Simulation summary

Compound	System	Functional	Remark	Vertical trap level above EV of In0.5Ga0.5As, charge state +2 → +1 [eV]	Ionic relaxation energy in charge state +1 after a vertical transition from charge state +2 [eV]	Mass-weighted structural difference between the equilibrium geometries in charge states +2 and +1 [amu^½ Å]
arsenic vacancy near the Al2O3/In0.5Ga0.5As(110) interface	0.6 Å into the In0.5Ga0.5As from interface 1, the upper (110) face of In0.5Ga0.5As against Al2O3, at a site bonded to 1 Al + 2 Ga + 1 In	HSE06	one site in one model; one charge is only metastable; this method missed its lab check; includes rebonding	0.23	0.68	7.5